| Compound | Symmetry | Case | Method | Remark | Specific surface energy [J/m²] |
|---|---|---|---|---|---|
| (100) In2Ga3PAs4 surface | I-4m2 | thickness t = 6.1 Å | GGA-PBEsol | - | 0.7 |
| (11-20) LiCrSSe surface | R3m | thickness t = 5.4 Å | AM05 | doubtful: it includes the strain energy of another functional's geometry | 0.8 |
| (110) Ba3ZnP2S surface | P4/mmm | thickness t = 9.9 Å | GGA-PBE | - | 0.3 |
| MoRu intermetallic | P-6m2 | (11-20) facet, thickness t = 5.5 Å | GGA-PBEsol | - | 3.0 |